When the aqueous conversion of [Ru(C10H12N2O8)(H2O)]⁻ (octahedral, doublet, ligand bound by 2 amine N and 3 carboxyl O) to [Ru(C10H12N2O8)]⁻ (octahedral, doublet, ligand bound by 2 amine N and 4 carboxyl O) (balanced by liquid water; ligand, in any protonation state: ethylenediaminetetraacetate) is calculated with LC-ωPBE-D3(BJ)/SMD//B3LYP-D4 with no outer waters (remark: not checked against measurements), the ΔG⦵ at 25 °C is -18.5 kJ mol⁻¹.
When the gas-phase dissociative ionization e⁻ + IrMe(CO)4 → IrMe(CO)3 + CO⁺ + 2 e⁻ is calculated with r2SCAN-D4//ωB97X-D3(BJ) (remark: not checked against measurements), the thermochemical threshold at 0 K is 14.98 eV.
We ran rev-vdW-DF2 on a 5-layer-thick WS2 film stacked AbA-BaB-AcA-BaB-AbA (stacking listed bottom to top, anions in uppercase) (remark: not checked against measurements) and found that its lattice constant (fixed at the monolayer value) is 3.170 Å, its layer-layer binding energy per vdW interface is 22.71 meV Å⁻², its electrostatic potential step Δφ across the slab (vacuum above minus below) is 0.0 mV and its out-of-plane 2D polarisation (positive upwards) is 0.000 pC/m.
We ran rev-vdW-DF2 on AlH(CH3)(ads) on IrAl(110) with Al/Ir termination (remark: a bond is so stretched that an adsorbate may be little more than its pieces) and found that its minimum adsorbate–surface Al–Ir distance is 2.40 Å, its shortest adsorbate-surface Al-Al bond length is 2.94 Å, its minimum adsorbate–surface H–Ir distance is 1.64 Å, its Al–C bond length in the adsorbate is 1.95 Å and its C–H bond length in the adsorbate is 1.10 Å.
We ran RPA+rSE@PBEsol//r2SCAN+rVV10 on SiMe3(OMe) adsorbed on a free monolayer of MoS2 (coverage 0.72 per nm², intact) (remark: not checked against measurements) and found that its adsorption energy E_ads (negative = exothermic) is -0.43 eV.
When the gas-phase reaction TeH(CF3) → TeH + CF3 is calculated with a collision-limit estimate on ωB97M-V//PBE0-D3(BJ) (remark: not checked against measurements; spin-orbit coupling is treated only roughly), the upper-bound log10 k(p→∞) at 200 °C, with k in s⁻¹ is -6.2, the upper-bound log10 k(p→∞) at 300 °C, with k in s⁻¹ is -2.2 and the upper-bound log10 k(p→∞) at 400 °C, with k in s⁻¹ is 0.7.
When the gas-phase dissociative electron attachment e⁻ + iPrCpH → iPrCp⁻ + H (parent molecule: 1-isopropylcyclopentadiene) is calculated with B2GP-PLYP-D3(BJ)//ωB97X-D3(BJ) (remark: not checked against measurements), the thermochemical threshold at 0 K is 1.59 eV.
When an O atom (bonded to 2 In, 1 Ga and 1 Zn; 2.46 Å from the defect) at an O vacancy holding one H (charge -1; as H on metal; the missing O was bonded to 2 In and 2 Zn; nearest metals Zn at 1.7 Å, Zn at 1.9 Å, In at 2.7 Å, In at 2.7 Å and Ga at 3.2 Å) in a-InGaZnO4 cooled at a rate of 270 × 10¹² K/s is calculated with LAK on r2SCAN geometries (remark: such values missed their lab check; a learned potential made the glass; metals trap two of the electrons, and in HSE06 such forms are almost never as stable as charge +1; includes a lasting rearrangement of the glass), the oxygen-17 quadrupolar coupling C_Q is 2.48 MHz.
We ran r2SCAN ΔSCF on r2SCAN+rVV10 geometries on a surface Ru atom (bonded to H and 9 Ru, and to C of the adsorbate; level with the adsorbate-free surface's top heavy atom; one of 3 alike) beside reacted GaEt3 (split into C2H5Ga (on Ru) and 2 × C2H5 (on Ru)) on bare (0001)-oriented ruthenium surface (surface coverage 0.99 nm⁻²) (remark: its lab check passed, but had no case like this; other products may be lower) and found that its Ru 3d5/2 core-level binding energy (CLBE, Fermi-level reference, aligned to one measured peak) is 279.76 eV, its Ru 3d5/2 core-level shift with respect to the substrate line is -0.23 eV, its Ru 3d5/2 initial-state shift vs. the substrate line is -0.19 eV and its final-state relaxation term in BE(Ru 3d5/2) − BE(substrate Ru 3d5/2) is -0.04 eV.
We ran r2SCAN-D4/SMD//B3LYP-D4 on cleavage of the Si–C bond in Si(OSiH3)2(OH)-CH3, a molecular model of low-k organosilicate glass, by the HF2⁻ ion in water (plus 3 explicit H2O, etchant conc. 1 M, proceeding associatively) (remark: this method missed its lab check; the change with temperature is unreliable) and found that its log10 of the pseudo-first-order Eyring rate constant per bond in s⁻¹ at 80 °C and 1 mol/L etchant is -10.1.
We ran rev-vdW-DF2 on SiIN(CH3)2(a) → N(CH3)2(a) + SiI(a) at the Si-terminated TaSi2(10-12) surface (remark: this method missed its lab check) and found that its barrier height from the adsorbed reactant to the transition state is 0.46 eV.
When an N atom (in C5H9N2, which has no bond to the surface; bonded to 3 C; one of 2 alike) of reacted 1,3-dimethylimidazol-2-ylidene (turned into C5H9N2 (with H from the slab, with no bond to the surface)) on α-cristobalite SiO2(101) surface with 4.9 single silanol groups per nm² (surface coverage 0.61 nm⁻²) is calculated with PBEsol ΔSCF on r2SCAN+rVV10 geometries (remark: its lab check passed, but had no case like this; other products may be lower), the N 1s binding energy (referenced to the vacuum level of the adsorbate-free surface, calibrated to one measured line) is 407.72 eV.
We ran PBEsol on a single Mo adatom on W(110) with Ir in a quarter of its top layer (remark: the same calculation in r2SCAN+rVV10 missed its lab check on metal adatoms; the added element's arrangement is assumed) and found that its atomic adsorption energy with respect to the isolated atom (negative means binding) is -6.352 eV.
We ran HSE06-D3(BJ)//r2SCAN+rVV10 on the reaction SiH3* + H* → SiH2* + H2(g) (elimination from an adsorbed fragment; the group's H leaves with the other site's H) at the two atoms of one dimer (Ge-SiH3 and Ge-H) on otherwise H-terminated Si(001)-(2×1) (periodic surface cell, 2.36 nm²) (remark: not checked against measurements; the path's product lies well above the lowest) and found that its E_rxn to fully separated products is 2.42 eV.
We ran r2SCAN on Al3Sc [Pm-3m, cubic] (L1_2 structure, uniaxial tension along [111], all other stress components relaxed) and found that its lowest phonon frequency at 15% tensile strain (small-supercell wavevectors, translational modes excluded, negative if imaginary) is 1.32 THz.
We ran PBEsol on polar orthorhombic (Pca21) HfO2 with Sc on 6.25% of the cation sites and Ta on 6.25% of the cation sites (stress-free, one quasi-random Hf28Sc2Ta2O64 cell, single domain, axis 1 the long one and 3 along the polarization as counted from fluorite) (remark: not checked against measurements) and found that its piezoelectric tensor component d33 is -1.9 pm/V, its piezoelectric tensor component d31 is -3.0 pm/V, its piezoelectric tensor component d32 is -1.8 pm/V, its piezoelectric tensor component d15 is -2.8 pm/V, its piezoelectric tensor component d24 is 7.7 pm/V and its d33,f with in-plane substrate clamping, along c is -3.43 pm/V.
We ran PBEsol + Boltzmann transport on clean, flat face-centered cubic Rh(100) surface ((1×1) slab) (remark: the same calculation in r2SCAN missed its lab check) and found that its 1 − p, with p the Fuchs specularity parameter (0 for specular reflection) is 0.399, its resistivity size-effect coefficient per surface, Δρ × t, thick-film limit is 2.67 μΩ cm nm, its complement of the specularity parameter, 1 - p, before structural relaxation (0 for specular scattering) is 0.407 and its slope of film resistivity versus inverse thickness per surface, thick-film limit, if surface scattering were fully diffuse is 6.70 μΩ cm nm.
When one copper atom incorporated on the ruthenium sublattice of RuAl at 4.3 Å below the aluminum-terminated (100) face is calculated with RPBE on rescaled rev-vdW-DF2 geometries (remark: the same calculation in rev-vdW-DF2 missed its lab check on pure metals), the substitution energy of Cu for Ru relative to bulk Cu and bulk Ru is 0.20 eV.
We ran r2SCAN+rVV10 on initially bare NiAl(110), after adsorbing 17.3 S per nm² (0.92 nm² cell) (remark: a rebuilt layer, which a real surface needn't reach; r2SCAN+rVV10's magnetism here may be an artefact) and found that its initial mean Bader charge of surface Ni later bonded to 1 added S is -1.76 e, its ⟨q_Bader⟩ after modification, surface Ni coordinated by 1 added S is -1.38 e, its initial mean bond distance to back-bonded Al neighbors, intact bonds, for surface Ni that takes up 1 added S is 2.466 Å and its average length of the unbroken Ni–Al back bonds after surface modification, for surface Ni atoms with 1 added S attached is 2.464 Å.
When the Σ3 (111)[1-10] symmetric tilt grain boundary in bcc Mo (pulled along its normal at 0 K with the lateral lattice held, 30-site bicrystal 4.5 Å across at its narrowest with boundaries 14 Å apart, 450 eV cutoff, strain counted from the clean bicrystal's length) is calculated with r2SCAN (remark: not fully relaxed), the largest void radius at 24% strain (measured to the nearest nucleus) is 3.3 Å and the largest lateral slip between neighbouring atoms (at 24% strain) is 0.3 Å.
When the gas-phase dissociative electron attachment e⁻ + ReO3(OMe) → ReO3⁻ + OCH3 is calculated with B2GP-PLYP-D3(BJ)//ωB97X-D3(BJ) (remark: not checked against measurements), the thermochemical threshold at 0 K is 1.00 eV.
We ran B2GP-PLYP-D3(BJ)//ωB97X-D3(BJ) on gaseous WCl5(NCMe)⁻ (triplet, anion of: (acetonitrile)pentachlorotungsten) (remark: the singlet is spin-contaminated, so the true gap is probably about twice this) and found that its singlet–triplet splitting ΔE_ST (singlet minus triplet, no ZPE) is 0.29 eV.
When gaseous toluene is calculated with binary-encounter-Bethe (BEB) theory on Hartree-Fock orbitals with an ωB97M-V threshold (remark: not checked against measurements), the k_ion (Maxwellian electrons, k_BT = 2 eV) is 5.6e-16 m³/s, the k_ion (Maxwellian electrons, k_BT = 3 eV) is 3.8e-15 m³/s, the k_ion (Maxwellian electrons, k_BT = 5 eV) is 2.2e-14 m³/s and the k_ion (Maxwellian electrons, k_BT = 10 eV) is 1.1e-13 m³/s.
When the band of the bend of GeH bonded to three Ge (4 modes per cell) at the reacting site before the step GeH3* → GeH* + H2(g) (at two bonded surface atoms (Ge-GeH3 and Ge-H)) on otherwise hydrogen-terminated Ge(110) surface (supercell cross-section 1.4 nm²) is calculated with r2SCAN+rVV10, the harmonic freq. (intensity-weighted avg.) is 565 cm-1 and the ω_harm (D in place of H) is 403 cm-1.
When wurtzite AlN with Hf on 12.5% of the cation sites and compensating vacancies on 4.17% of the cation sites (stress-free, one quasi-random Al40Hf6N48 cell) is calculated with r2SCAN+rVV10, the open-circuit longitudinal sound velocity along the c axis is 8.35 km s⁻¹.
When a Zn atom (bonded to 4 O; 1.72 Å from the defect) at an O vacancy (charge 0; the missing O was bonded to 1 In and 3 Zn; nearest metals Zn at 1.5 Å, Zn at 1.7 Å, Zn at 1.7 Å, Zn at 2.7 Å and In at 3.0 Å) in a-InZnO (In:Zn = 1:1) is calculated with LAK on r2SCAN geometries (remark: such values missed their lab check; a learned potential made the glass; it may ionize in a larger cell; includes a lasting rearrangement of the glass), the ⁶⁷Zn NQCC (C_Q) is 31.0 MHz.
We ran HISS on nitrogen incorporated in place of oxygen in an amorphous oxide of In, Ga and Zn in the atomic ratio 2:1:2 (at the oxygen site bound to gallium at 1.82 and 1.85 Å and to zinc at 1.98 Å before defect formation) (remark: a learned potential made the glass; not checked against measurements, and a related check on crystals missed; a single hole may be bound too weakly; one site in one model) and found that its (0/1+) charge transition level below the CBM is 1.12 eV, its (1-/0) charge transition level below the CBM is 0.95 eV, its (0/1+) charge transition level above the VBM is 2.03 eV and its (1-/0) charge transition level above the VBM is 2.20 eV.
When subsurface interstitial F under the Si-terminated C54-TiSi2(111) surface (axes a < b < c, 1.5 F atoms/nm², most stable site 2.15 to 4.3 Å deep) is calculated with rev-vdW-DF2 (remark: this method missed its lab check on pure metals; the clean surface is partly reconstructed; a host atom moved far off its site), the absorption energy of fluorine with respect to gaseous HF minus half a molecule of H2 (negative values are exothermic) is 1.74 eV and the energy referenced to fluorine adsorbed on the surface is 2.91 eV.
We ran RPBE//r2SCAN+rVV10 on the reaction Ti(tfac)* + Htfac(g) → Ti(tfac)2* + H* (on O) (tfac = trifluoroacetylacetonate) at a top Ti atom (originally bonded to 5 O) on bare rutile TiO2(110) (1.15 nm² cell) (remark: not checked against measurements; a state may be metastable; sensitive to the slab's thickness) and found that its energy of reaction for ligand uptake is 1.28 eV.
We ran r2SCAN ΔSCF on r2SCAN+rVV10 geometries on a Si atom (bonded to N and 3 C) of intact adsorbed SiMe3(NMe2) on Ir(111) with a quarter monolayer of O adsorbed at fcc hollows in a (2×2) pattern (surface coverage 0.98 nm⁻²) (remark: its lab check passed, but had no case like this; at best metastable, as a reacted form is lower; the hole is probably overscreened in this small cell) and found that its Si 2p3/2 core-level binding energy (CLBE, Fermi-level reference, aligned to one measured peak) is 100.40 eV.
We ran RPBE at r2SCAN's lattice on a nearest-neighbor B_Si–C_N pair in β-Si3N4 (charge +2, C1 symmetry, local vibrational mode: the 3rd highest of 3) (remark: may lie within the host's longitudinal optical band) and found that its harmonic frequency is 1136 cm-1.
We ran transition-state theory on rev-vdW-DF2//r2SCAN+rVV10 (no better than guessing on published processes) on the initial uptake of MoCl5 with no inhibitor on TiN(111), with a full layer of O in the places of the next N, and H on one O in three versus amorphous SiO2 with 4.1 OH per nm² (precursor at 10 Pa) (remark: this method missed its lab check on sticking probabilities; first steps on ideal surfaces, not a film's selectivity; one patch of a glass that a learned potential made; the slab has a lower form; this approach missed its lab check on selectivity; uptake on SiO2 may be too low) and found that its log₁₀ of the uptake-rate ratio of oxidized TiN to SiO2 at 250 °C is 2.0, its log₁₀ of the uptake-rate ratio of oxidized TiN to SiO2 at 400 °C is 2.5 and its log₁₀ of the uptake-rate ratio of oxidized TiN to SiO2 at 550 °C is 2.8.